With r2SCAN+rVV10, we obtain for NaPu5Br12 (C2/m) a main component Vzz of the EFG tensor at Na of 0.19 ×10²¹ V/m², an asymmetry parameter of the electric field gradient at Na of 0.05, a Na NQCC (absolute value) of 0.479 MHz and a highest ν_NQR(Na) of 0.240 MHz.
Calculations on In2Pt2Rh4B (I4/mmm, No. 139) with r2SCAN meta-GGA yield a main component Vzz of the EFG tensor at B of 0.19 ×10²¹ V/m².
Calculations on PtMgCa2Ba (P4/mmm, No. 123) with r2SCAN meta-GGA yield a main component Vzz of the EFG tensor at Pt of -25.0 ×10²¹ V/m² and an asymmetry parameter of the electric field gradient at Pt of 0.00.
With r2SCAN+rVV10, we obtain for KHgICl2 (P21/m) a main component Vzz of the EFG tensor at Hg of 31.1 ×10²¹ V/m² and an asymmetry parameter of the electric field gradient at Hg of 0.74.
With r2SCAN meta-GGA, we obtain for In3Pt2Ti2Sc (Amm2, No. 38) a main component Vzz of the EFG tensor at Pt of 13.8 ×10²¹ V/m² and an asymmetry parameter of the electric field gradient at Pt of 0.21.
With r2SCAN meta-GGA, we obtain for GaNi2Y5 (I4/mcm, No. 140) a main component Vzz of the EFG tensor at Ni of -4.14 ×10²¹ V/m², an asymmetry parameter of the electric field gradient at Ni of 0.09, a Ni NQCC (absolute value) of 16.2 MHz, a highest ν_NQR(Ni) of 8.13 MHz, a main component Vzz of the EFG tensor at Ga of -2.64 ×10²¹ V/m² and an asymmetry parameter of the electric field gradient at Ga of 0.00.
With r2SCAN meta-GGA, we obtain for Ba6PdAu2 (Pnnm) a main component Vzz of the EFG tensor at Au of 4.78 ×10²¹ V/m², an asymmetry parameter of the electric field gradient at Au of 0.70, an Au NQCC (absolute value) of 63.2 MHz and a highest ν_NQR(Au) of 34.1 MHz.
Calculations on La6IrSe5 (C2/m) with r2SCAN+rVV10 yield a main component Vzz of the EFG tensor at Ir of -6.16 ×10²¹ V/m², an asymmetry parameter of the electric field gradient at Ir of 0.45, an Ir NQCC (absolute value) of 122 MHz and a highest ν_NQR(Ir) of 62.8 MHz.
Calculations on GaIrFe14 (Cmmm, No. 65) with r2SCAN meta-GGA yield a main component Vzz of the EFG tensor at Ir of 15.1 ×10²¹ V/m², an asymmetry parameter of the electric field gradient at Ir of 0.25, an Ir NQCC (absolute value) of 297 MHz and a highest ν_NQR(Ir) of 150 MHz.
Calculations on Sr5Ag2Zn (I4/mcm) with r2SCAN meta-GGA yield a main component Vzz of the EFG tensor at Ag of -4.58 ×10²¹ V/m², an asymmetry parameter of the electric field gradient at Ag of 0.27, a main component Vzz of the EFG tensor at Zn of -0.46 ×10²¹ V/m², an asymmetry parameter of the electric field gradient at Zn of 0.00, a Zn NQCC (absolute value) of 1.36 MHz and a highest ν_NQR(Zn) of 0.409 MHz.
With r2SCAN meta-GGA, we obtain for Ca2Pd2Pt (C2/c) a main component Vzz of the EFG tensor at Pt of -16.0 ×10²¹ V/m² and an asymmetry parameter of the electric field gradient at Pt of 0.10.
Calculations on AuPt2Ir (R-3m, No. 166) with r2SCAN meta-GGA yield a main component Vzz of the EFG tensor at Ir of 1.65 ×10²¹ V/m², an asymmetry parameter of the electric field gradient at Ir of 0.00, an Ir NQCC (absolute value) of 32.6 MHz, a highest ν_NQR(Ir) of 16.3 MHz, a main component Vzz of the EFG tensor at Pt of -1.12 ×10²¹ V/m² and an asymmetry parameter of the electric field gradient at Pt of 0.00.
Calculations on C14H14Cl2HgN2O (P-1, No. 2) with r2SCAN+rVV10 yield a main component Vzz of the EFG tensor at Hg of -31.9 ×10²¹ V/m², an asymmetry parameter of the electric field gradient at Hg of 0.72, a Hg NQCC (absolute value) of 298 MHz and a highest ν_NQR(Hg) of 161 MHz.
Calculations on IrRuNi2 (I-4m2, No. 119) with r2SCAN meta-GGA yield a main component Vzz of the EFG tensor at Ru of -0.36 ×10²¹ V/m², a Ru NQCC (absolute value) of 4.03 MHz, a highest ν_NQR(Ru) of 1.21 MHz, a main component Vzz of the EFG tensor at Ir of -2.87 ×10²¹ V/m² and an asymmetry parameter of the electric field gradient at Ir of 0.00.
Calculations on Ba6Ag2AuO (P21/c) with r2SCAN meta-GGA yield a main component Vzz of the EFG tensor at Au of -5.30 ×10²¹ V/m², an asymmetry parameter of the electric field gradient at Au of 0.18, an Au NQCC (absolute value) of 70.1 MHz and a highest ν_NQR(Au) of 35.2 MHz.
Calculations on GaPtCe2 (Amm2, No. 38) with r2SCAN meta-GGA yield a main component Vzz of the EFG tensor at Pt of 27.5 ×10²¹ V/m², an asymmetry parameter of the electric field gradient at Pt of 0.26 and an asymmetry parameter of the electric field gradient at Ga of 0.09.
Calculations on AuRuTe4 (P2/m) with r2SCAN+rVV10 yield a main component Vzz of the EFG tensor at Au of 27.7 ×10²¹ V/m², an asymmetry parameter of the electric field gradient at Au of 0.49, an Au NQCC (absolute value) of 367 MHz and a highest ν_NQR(Au) of 191 MHz.
With r2SCAN meta-GGA, we obtain for Ir2LaB2N (I4/mmm, No. 139) a main component Vzz of the EFG tensor at Ir of 53.2 ×10²¹ V/m² and an asymmetry parameter of the electric field gradient at Ir of 0.00.
Calculations on BiIrSb (P21/c, No. 14) with r2SCAN meta-GGA yield a main component Vzz of the EFG tensor at Ir of 11.8 ×10²¹ V/m², an asymmetry parameter of the electric field gradient at Ir of 0.47, an Ir NQCC (absolute value) of 232 MHz and a highest ν_NQR(Ir) of 120 MHz.
With r2SCAN meta-GGA, we obtain for Au3InGa7 (R-3c) a main component Vzz of the EFG tensor at Au of 14.1 ×10²¹ V/m², an asymmetry parameter of the electric field gradient at Au of 0.69, an Au NQCC (absolute value) of 186 MHz and a highest ν_NQR(Au) of 99.9 MHz.
With r2SCAN meta-GGA, we obtain for Zn2Ir2Co2TiHf (P-4m2, No. 115) a main component Vzz of the EFG tensor at Hf of -1.10 ×10²¹ V/m², an asymmetry parameter of the electric field gradient at Hf of 0.46, a Hf NQCC (absolute value) of 89.5 MHz and a highest ν_NQR(Hf) of 18.8 MHz.
With r2SCAN+U, we obtain for FeAuO3 (C2/m) a main component Vzz of the EFG tensor at Au of -5.85 ×10²¹ V/m², an asymmetry parameter of the electric field gradient at Au of 0.60, an Au NQCC (absolute value) of 77.4 MHz and a highest ν_NQR(Au) of 40.9 MHz.
Calculations on IrCaGe2 (Cmcm, No. 63) with r2SCAN meta-GGA yield a main component Vzz of the EFG tensor at Ir of -10.5 ×10²¹ V/m² and an asymmetry parameter of the electric field gradient at Ir of 0.52.
With r2SCAN meta-GGA, we obtain for Ti2MnPt (P4/mmm) a main component Vzz of the EFG tensor at Pt of 14.2 ×10²¹ V/m² and an asymmetry parameter of the electric field gradient at Pt of 0.00.